Computed values

clean dimer-reconstructed Si(001)-2×1, four dimers per supercell, reaction SiHCl3(g) → SiHCl2* + Cl* (dissociative adsorption; the two halves go to the two atoms of one dimer) at whichever two nearby dimer atoms give the lowest path (bare Si and bare Si), in-plane supercell area 1.18 nm² / transition-state theory on RPBE//r2SCAN+rVV10 (remark: r2SCAN+rVV10 missed its lab check on barriers) / log10 r (r in s⁻¹ per free site), from the gas phase at 1 Torr and 400 °C -2.4 / log10 r (r in s⁻¹ per free site), from the gas phase at 1 Torr and 600 °C -1.6 / log10 r (r in s⁻¹ per free site), from the gas phase at 1 Torr and 800 °C -1.0 / log10 r (r in s⁻¹ per free site), from the gas phase at 1 Torr and 1000 °C -0.6
α-cristobalite SiO2(101) surface with a single-silanol density of 4.9 nm⁻², reaction O-Hf(MeCp)2(OMe)* + H2O → O-Hf(MeCp)2(OH)* + MeOH (co-reactant's ligand exchange; following O-H* + Hf(MeCp)2Me(OMe) → O-Hf(MeCp)2(OMe)* + CH4; the grafted Hf is bonded to one O of the surface), in-plane supercell area 1.63 nm² / transition-state theory on r2SCAN+rVV10 (remark: this method missed its lab check on barriers; a higher saddle may lie on the way) / log10 r (r in s⁻¹ per free site), from the gas phase at 1 Torr and 100 °C -6.6 / log10 r (r in s⁻¹ per free site), from the gas phase at 1 Torr and 200 °C -5.0 / log10 r (r in s⁻¹ per free site), from the gas phase at 1 Torr and 300 °C -3.9 / log10 r (r in s⁻¹ per free site), from the gas phase at 1 Torr and 400 °C -3.2 / log k (base 10, s⁻¹) referenced to the adsorbed state, T = 100 °C -5.0 / log k (base 10, s⁻¹) referenced to the adsorbed state, T = 200 °C -1.5